DFT results

Within r2SCAN on r2SCAN+rVV10 geometries, intact adsorbed SiMe3(NMe2) on F-terminated amorphous HfO2 (6.7 F nm⁻²) (surface concentration Γ = 0.84 nm⁻²) (remark: one small patch, and a learned potential made the glass; the surface is metastable, as it has a lower form) is found to have a change in vacuum level on adsorption (after minus before) of -0.88 eV.